Computed values

We ran r²SCAN+rVV10//rev-vdW-DF2 on the decomposition of surface-bound (CH3)2NNH2 to surface-bound CH3N(CH2)NH2 and H on Mo(110) with 3.6 coadsorbed PF3 per nm² (in-plane cell area 1.12 nm²) (remark: the same calculation in rev-vdW-DF2 missed its lab check on clean surfaces' barriers; any barrier to entering the layer is left out) and found that its TS energy vs. gas-phase reactant is -1.74 eV. When the reaction Ru(cymene)(tmm)* → Ru(cyclo[C(CH(CH3)2)CHCHC(CH2)CHCH])(tmm)* + H* on Ru(0001) precovered with 7.5 CO per nm² (1.59 nm² cell, cymene: p-cymene, tmm: trimethylenemethane) is calculated with RPBE//rev-vdW-DF2 (remark: any barrier to entering the layer is left out), the TS energy vs. gas-phase reactant is 3.57 eV. We ran RPBE//rev-vdW-DF2 on Rh(acac)3(ads) → Rh(acac)2(ads) + acac(ads) on C2H5-precovered Rh(111) (3.2 C2H5/nm²) (1.57 nm² cell, acac: acetylacetonate) (remark: any barrier to entering the layer is left out; DFT didn't follow the whole path) and found that its TS energy vs. gas-phase reactant is 5.13 eV. We ran optB88-vdW//rev-vdW-DF2 on the reaction Ir(C2H4)2(Cp)* → Ir(cyclo[CCHCHCHCH])(C2H4)2* + H* on Ir(111) precovered with 1.9 (Cp) per nm² (in-plane cell area 1.61 nm²) (remark: the same calculation in rev-vdW-DF2 missed its lab check on clean surfaces' barriers; the layer has a lower arrangement that the search missed; the barrier may be too high, as the path starts above the reactants' lowest state; any barrier to entering the layer is left out) and found that its TS energy vs. gas-phase reactant is -0.67 eV. We ran r²SCAN+rVV10//rev-vdW-DF2 on the reaction Ru(acac)2(CO)2* → Ru(CH3C(O)CC(CH3)O)(acac)(CO)2* + H* on Al-terminated RuAl(100) precovered with 4.3 C2H5 per nm² (1.61 nm² cell, acac: acetylacetonate) (remark: the same calculation in rev-vdW-DF2 missed its lab check on clean surfaces' barriers; any barrier to entering the layer is left out) and found that its TS energy vs. gas-phase reactant is -1.33 eV.